Simulation summary

the reaction Ru(tmm)* + O* → Ru* + CH2C(CH2)CH2O* on Ru(10-15), tmm: trimethylenemethane; optB88-vdW//rev-vdW-DF2 (remark: this method puts whole depositions too far uphill); surface reaction energy ΔE, each adsorbate in its own cell: 1.14 eV
clean Mo(110) surface, reaction MoO2Br2 → MoO2Br* + Br* at a full inhibitor layer of acetic acid (bound by AcOH → C2H3O* + O* + ½ H2; 3.9 per nm²), slab cell with a surface area of 1.54 nm²; optB88-vdW//r2SCAN+rVV10 (remark: not checked against measurements); energy of the adsorbed products relative to the separated reactants: -2.05 eV